formula & system & theory & remark & result \\
\hline
normal-density amorphous SiO$_{2}$ generated by bond switching & reaction Si-O + HCl → Si-Cl + H-O of one molecule with one Si-O bond, single typical site: bond length 1.62 Å, Si under attack with 4 O neighbors, departing O with 2 Si neighbors and a bond angle of 156° & rev-vdW-DF2 on r²SCAN+rVV10 geometries & the same calculation in r2SCAN+rVV10 missed its lab check on reaction energies; the glass is a bond-switching model; the attacked bond doesn't fully break & reaction energy (from the free gas and the empty glass, negative if favourable) 1.25 eV \\
Ta(CH$_{3}$OH)(CH$_{3}$O)$_{2}$(NH$_{2}$)* dissociation into Ta(CH$_{3}$O)$_{2}$(NH$_{2}$)* + CH$_{3}$OH* on the nitrogen-terminated (10$\bar{1}$1) surface of ε-TaN & - & r²SCAN+rVV10//rev-vdW-DF2 & this method puts whole depositions too far uphill & reaction energy (each species adsorbed separately) -0.65 eV \\